Computed values

* alpha-Al2O3 (R-3c), Mg on Al's site next to Y on Al's site, charge +1, spin 1, about C1 symmetry, nucleus: Mg with 5 O at 1.88 to 2.41 Å, part of the defect, 2.51 Å from the atom with the most spin: r²SCAN on HSE06 geometries (remark: the isotropic part lacks core polarization) isotropic ²⁵Mg hyperfine coupling a 1.76 MHz, axial ²⁵Mg hyperfine coupling b (A∥ = a + 2b) -0.08 MHz
* ordered Hf0.5Zr0.5O2 (P-1), platinum substituting for zirconium (Pt_Zr), atomically ordered alloy: r2SCAN distance from the Pt atom to its nearest neighbour, O (charge -2) 1.98 Å, displacement of the Pt atom from the lattice site (charge -2) 0.84 Å, distance from the Pt atom to its nearest neighbour, O (charge -4) 1.93 Å, displacement of the Pt atom from the lattice site (charge -4) 1.39 Å
* orthorhombic MoN (Pnma), sulfur trapped by the nitrogen vacancy, 6 Mo and 6 N around S, counting N vacancy formation relative to pure N, S supplied by H2S with loss of H2: r²SCAN+rVV10 on rescaled r²SCAN geometries (remark: not checked against measurements; the defect's cell may have distorted, which slightly raises its energy) solution energy (without zero-point energy) 2.05 eV, solution energy (with zero-point energy from r2SCAN) 2.00 eV
* atomic F adlayer on Al-terminated NiAl(100), A = 1.0 nm²: rev-vdW-DF2 (remark: may be far too high, as forms that rebuild the surface were set aside) work function (20.1 per nm²) 5.52 eV, mean Bader charge per adsorbate (20.1 per nm²) -0.91 e
* Al (Fm-3m), 1/2⟨110⟩ 60° dislocation, Burgers vector 1/2⟨110⟩, line along ⟨110⟩, glide plane (111), dipole array with cores 24 Å apart: PBEsol (remark: not checked against measurements) excess volume per unit length 3.3 Å³/Å
* erbium-doped ZrO2 in the polar Pca2_1 phase, Er on 6.25% of cation sites with compensating V_O on 1.56% of O sites, in-plane cell vectors of the polar phase's (111) plane scaled by 0% biaxial strain, own orientation of lowest energy, one special quasi-random Zr30Er2O63 cell: r²SCAN+rVV10 (remark: not checked against measurements) shortest edge of the pseudocubic cell 5.076 Å, middle edge of the pseudocubic cell 5.116 Å, longest edge of the pseudocubic cell 5.274 Å
* amorphous In-Ga-Zn oxide (In:Ga:Zn = 1:3:6), O atom (neighbours Zn at 1.95 Å (which has 4 O), Zn at 1.99 Å (4 O), Zn at 2.01 Å (4 O), Zn at 2.11 Å (4 O)), defect-free, quenched sample 6: HSE06 ΔSCF on r²SCAN geometries (remark: not checked against measurements; a learned potential made the glass) core-level O 1s binding-energy shift (relative to its element's mean in the defect-free film) -0.10 eV
* H/1T-SnS2 monolayer (single adatom): r²SCAN+rVV10 (remark: may depend on the cell and k-mesh) distance to the nearest S atom (at its lowest site) 1.35 Å, height above the clean surface's outermost atom (at its lowest site) 1.03 Å, Bader charge (at its lowest site) 0.06 e, magnitude of its Hirshfeld spin moment (at its lowest site) 0.00 μB
* amorphous In-Ga oxide (In:Ga = 2:1), Ga atom (bonded to 5 O; 3.32 Å from the defect) at an O vacancy (charge 0; the missing O was bonded to 2 In and 1 Ga; nearest metals Ga at 1.5 Å, In at 1.9 Å, In at 2.4 Å, In at 3.2 Å and Ga at 3.3 Å): HSE06 on r²SCAN geometries (remark: such values missed their lab check; a learned potential made the glass) quadrupole coupling C_Q of ⁷¹Ga 6.7 MHz
* the gas-phase ligand exchange Cu(dmap)2 + Al(CH3)3 → Cu(dmap)(CH3) + Al(dmap)(CH3)2, dmap: 1-dimethylamino-2-propoxide: r²SCAN-D4//ωB97X-D3(BJ) (remark: not checked against measurements) reaction enthalpy at 298 K -65.2 kJ/mol
* the reactant complex of the gas-phase ligand exchange MoHCl4 + BH3 → MoH2Cl3 + BH2Cl, doublet: PBE0-D3(BJ)//ωB97X-D3(BJ) (ωB97X-V for some structures) (remark: not checked against measurements) enthalpy at 298 K relative to the separated reactants -88.7 kJ/mol
* wurtzite AlN (P63mc), C on N's site next to C on N's site, charge +3, spin 1/2, about Cs symmetry, nucleus: Al with 3 N at 1.85 Å and 1 C at 2.24 Å, 3.15 Å from the atom with the most spin, mean of 2 alike: r²SCAN on HSE06 geometries quadrupole coupling eQVzz/h of ²⁷Al 19.1 MHz, net spin on the atom (in its Voronoi cell) 0.020 electrons
* amorphous In-Zn-O with In:Zn = 1:5, O atom (of a hydroxyl; neighbours Zn at 1.97 Å (which has 5 O), Zn at 2.03 Å (5 O), Zn at 2.10 Å (5 O); H at 0.969 Å; 0.97 Å from the defect) at interstitial H (charge +1; as a hydroxyl; nearest metals Zn at 2.4 Å, Zn at 2.5 Å, Zn at 2.6 Å, Zn at 2.6 Å and Zn at 2.7 Å), convolved with a 1 eV broadening function, energies calibrated on the observed peak of ZnO: r²SCAN with a full core hole (remark: not checked against measurements; a learned potential made the glass; includes a lasting rearrangement of the glass) peak cross-section of the O K-edge absorption (1st of 2 peaks) 1.02 Mb, peak cross-section of the O K-edge absorption (2nd of 2 peaks) 1.44 Mb
* amorphous Ru36Si54N10, melt-quenched: r²SCAN on PBEsol geometries (remark: a learned potential made the glass) density of states at the Fermi level 0.24 states/(eV atom)
* amorphous Ga-Zn-O with Ga:Zn = 2:1, O atom (bonded to 2 Ga and 1 Zn at 1.84 to 1.92 Å), quenched, defect-free, sample ID 8: HSE06 on r²SCAN geometries (remark: such values missed their lab check; a learned potential made the glass) quadrupole coupling C_Q of ¹⁷O 5.85 MHz
* single interstitial Ir atom in a-Sc2O3, q = +1, cell-to-cell mean: r2SCAN (remark: a learned potential made the glass) Bader charge of Ir (at the start of migration) 0.41 e, net spin moment (at the start of migration) 0.0 μB, distance from Ir to its nearest atom (at the start of migration) 2.00 Å, strain energy of the glass (at the start of migration) 2.23 eV
* amorphous Ga-Zn-O with Ga:Zn = 5:1, O atom (bonded to 3 Ga at 1.83 to 2.04 Å), quenched, defect-free, sample ID 7: r2SCAN (remark: such values missed their lab check; a learned potential made the glass) quadrupole coupling C_Q of ¹⁷O 6.86 MHz, field-gradient asymmetry η 0.08
* 2H-MoTe2, interstitial chromium (Cr_i): HSE06 (remark: a lower state may be missing; less sure for a partly filled d or f shell; this method missed its lab check) transition level above valence band (+2/0) 0.54 eV, transition level below conduction band (+2/0) 0.67 eV, transition level above valence band (0/-1) 0.83 eV, transition level below conduction band (0/-1) 0.38 eV
* beta-N4Si3, hafnium-oxygen pair (Hf_Si–O_i), overall spin moment 1 μB when the defect charge is -1, 0 μB when it is -2, metastable arrangement when it is -1: DD-r²SCAN + one-dimensional multiphonon theory with HSE06 coupling (remark: one charge is never the lowest (negative U); from an extrapolated curve; other routes probably dominate; such values missed their lab check badly, and real capture can be far faster) direct multiphonon capture cross-section at 300 K (hole capture at charge -2) 8.2e-18 cm²
* In-Ga-Zn oxide (amorphous, 1:4:1 metal atomic ratio), Ga atom (bonded to 4 O and 1 H; to 5 O without the defect; 1.78 Å from the defect) at an O vacancy holding two H (charge +2; as one H on metal and a hydroxyl; the missing O was bonded to 1 In, 1 Ga and 1 Zn; nearest metals Ga at 2.1 Å, Zn at 2.2 Å, In at 2.7 Å, Ga at 2.8 Å and Zn at 3.1 Å): HSE06 on r²SCAN geometries (remark: such values missed their lab check; a learned potential made the glass) quadrupole coupling C_Q of ⁷¹Ga 9.9 MHz
* Sb_Nb in a-NbN, average over sites: PBEsol on r²SCAN geometries (remark: not checked against measurements; a learned potential made the glass; sites were chosen for an easy hop of the host's atom) binding energy to a neighbouring Nb vacancy (positive if they attract) 0.31 eV
* Ti(0001) (clean surface), surface Ti atom (bonded to H and 9 Ti, and to 2 O and C of the adsorbate; 0.5 Å above the adsorbate-free surface's top heavy atom) beside reacted acetylacetone (enol) (split into C5H7O (on Ti), O (on Ti) and H (on Ti)), areal coverage of 0.84 per square nanometer: RPBE ΔSCF on r²SCAN+rVV10 geometries (remark: its lab check passed, but had no case like this; other products may be lower) core-level Ti 2p3/2 binding energy (from the Fermi level, calibrated to one measured line) 454.25 eV, core-level Ti 2p3/2 binding-energy shift (relative to the substrate's own line) 0.51 eV
* a Ge dangling bond (backed by three Ge) near the interface of GeO2 on Ge(001), 0.9 Å into the Ge from interface 1, total charge 0, reaction: Ge• + HCl → Ge-Cl + H: LC-ωPBE + transition-state theory with a kT/h prefactor (remark: one path at one site in one model; an end point may not be fully relaxed; may include a change elsewhere in the stack; not checked against measurements) log10 of the zero-point-corrected forward rate per second (at 125 °C) -4.1, log10 of the zero-point-corrected forward rate per second (at 400 °C) 3.1, log10 of the zero-point-corrected reverse rate per second (at 125 °C) 5.5, log10 of the zero-point-corrected reverse rate per second (at 400 °C) 8.8
* m-HfO2, tungsten-vacancy pair (W_Hf–V_O), charge 0, spin 1, on the O site with 4 Hf at a mean 2.20 Å, about C1 symmetry, nucleus: Hf with 6 O at 2.06 to 2.19 Å, 3.32 Å from the atom with the most spin: r²SCAN on HSE06 geometries (remark: hardly checked against measurements for such a metal; the isotropic part lacks core polarization) isotropic ¹⁷⁷Hf hyperfine coupling a -15.4 MHz, axial ¹⁷⁷Hf hyperfine coupling b (A∥ = a + 2b) -0.90 MHz